Computed values

We ran r2SCAN meta-GGA on AlGaPdNi (P4mm) and found that its field gradient Vzz (Ni) is -0.06 ×10²¹ V/m², its field gradient's asymmetry (Ni) is 0.00, its quadrupole coupling size (Ni) is 0.241 MHz, its highest NQR line (Ni) is 0.120 MHz, its field gradient Vzz (Pd) is 0.87 ×10²¹ V/m² and its field gradient's asymmetry (Pd) is 0.00.
When Cu4Ni2Ca (I4/mmm) is calculated with r2SCAN meta-GGA, the field gradient Vzz (Ca) is -0.06 ×10²¹ V/m², the field gradient's asymmetry (Ca) is 0.00, the quadrupole coupling size (Ca) is 0.055 MHz, the highest NQR line (Ca) is 0.012 MHz, the field gradient Vzz (Ni) is -0.17 ×10²¹ V/m² and the field gradient's asymmetry (Ni) is 0.00.
We ran r2SCAN meta-GGA on Al2Ag3Ba (Cmcm) and found that its field gradient Vzz (Ba) is -8.15 ×10²¹ V/m², its field gradient's asymmetry (Ba) is 0.27, its quadrupole coupling size (Ba) is 46.5 MHz, its highest NQR line (Ba) is 23.5 MHz, its field gradient Vzz (Al) is -0.75 ×10²¹ V/m² and its field gradient's asymmetry (Al) is 0.16.
We ran r2SCAN+U on Ba2BiFeO6 (Fm-3m) and found that its field gradient Vzz (O) is 12.4 ×10²¹ V/m², its field gradient's asymmetry (O) is 0.00, its quadrupole coupling size (O) is 7.70 MHz and its highest NQR line (O) is 2.31 MHz.
We ran r2SCAN+rVV10 on Pt3Y8AsTe4 (R-3m) and found that its field gradient Vzz (As) is 0.59 ×10²¹ V/m², its field gradient's asymmetry (As) is 0.00, its quadrupole coupling size (As) is 4.46 MHz and its highest NQR line (As) is 2.23 MHz.
We ran r2SCAN meta-GGA on In6AgSr (P4/mmm) and found that its field gradient Vzz (Sr) is 1.18 ×10²¹ V/m², its field gradient's asymmetry (Sr) is 0.00, its quadrupole coupling size (Sr) is 8.74 MHz, its highest NQR line (Sr) is 1.46 MHz, its field gradient Vzz (Ag) is 1.77 ×10²¹ V/m² and its field gradient's asymmetry (Ag) is 0.00.
When NiCoHf4As2 (Pm) is calculated with r2SCAN meta-GGA, the field gradient Vzz (Co) is -4.20 ×10²¹ V/m², the field gradient's asymmetry (Co) is 0.35, the quadrupole coupling size (Co) is 42.7 MHz, the highest NQR line (Co) is 9.03 MHz, the field gradient Vzz (Ni) is -3.83 ×10²¹ V/m² and the field gradient's asymmetry (Ni) is 0.68.
When Sn2IrRhCa (P4/nmm) is calculated with r2SCAN meta-GGA, the field gradient Vzz (Ca) is 1.05 ×10²¹ V/m², the field gradient's asymmetry (Ca) is 0.00, the quadrupole coupling size (Ca) is 1.04 MHz, the highest NQR line (Ca) is 0.222 MHz, the field gradient Vzz (Rh) is 3.37 ×10²¹ V/m² and the field gradient's asymmetry (Rh) is 0.00.
When WTaCsO6 (Imma) is calculated with r2SCAN meta-GGA, the field gradient Vzz (Cs) is 0.32 ×10²¹ V/m², the field gradient's asymmetry (Cs) is 0.41, the quadrupole coupling size (Cs) is 0.027 MHz, the highest NQR line (Cs) is 0.006 MHz, the field gradient Vzz (Ta) is -15.2 ×10²¹ V/m² and the field gradient's asymmetry (Ta) is 0.51.
When SrMo2O12As2 (P21/c) is calculated with r2SCAN meta-GGA, the field gradient Vzz (Sr) is -5.63 ×10²¹ V/m², the field gradient's asymmetry (Sr) is 0.90, the quadrupole coupling size (Sr) is 41.5 MHz, the highest NQR line (Sr) is 6.45 MHz, the field gradient Vzz (Mo) is -8.25 ×10²¹ V/m² and the field gradient's asymmetry (Mo) is 0.83.
We ran r2SCAN meta-GGA on Ir3YB (Pm-3m) and found that its field gradient Vzz (Y) is 0.00 ×10²¹ V/m² and its field gradient Vzz (B) is 0.00 ×10²¹ V/m².
We ran r2SCAN meta-GGA on ThRb3F7 (Cm) and found that its field gradient Vzz (Th) is 5.50 ×10²¹ V/m², its field gradient's asymmetry (Th) is 0.25, its quadrupole coupling size (Th) is 414 MHz and its highest NQR line (Th) is 123 MHz.
When Pb4O2SCl2 (C2/m) is calculated with r2SCAN+rVV10, the field gradient Vzz (O) is 1.55 ×10²¹ V/m², the field gradient's asymmetry (O) is 0.49, the quadrupole coupling size (O) is 0.960 MHz, the highest NQR line (O) is 0.276 MHz, the field gradient Vzz (S) is -6.00 ×10²¹ V/m² and the field gradient's asymmetry (S) is 0.19.
We ran r2SCAN meta-GGA on Pa2Ba3As2O5 (I4/mmm) and found that its field gradient Vzz (As) is 1.22 ×10²¹ V/m², its field gradient's asymmetry (As) is 0.00, its quadrupole coupling size (As) is 9.15 MHz and its highest NQR line (As) is 4.57 MHz.
We ran r2SCAN meta-GGA on La2MgCu4Zn3 (P-4m2) and found that its field gradient Vzz (La) is 2.13 ×10²¹ V/m², its field gradient's asymmetry (La) is 0.33, its quadrupole coupling size (La) is 10.6 MHz, its highest NQR line (La) is 2.25 MHz, its field gradient Vzz (Mg) is -0.37 ×10²¹ V/m² and its field gradient's asymmetry (Mg) is 0.00.
We ran r2SCAN meta-GGA on ScPdLa2O6 (C2/m) and found that its field gradient Vzz (La) is -14.3 ×10²¹ V/m², its field gradient's asymmetry (La) is 0.72, its quadrupole coupling size (La) is 71.1 MHz, its highest NQR line (La) is 14.4 MHz, its field gradient Vzz (Sc) is 1.67 ×10²¹ V/m² and its field gradient's asymmetry (Sc) is 0.93.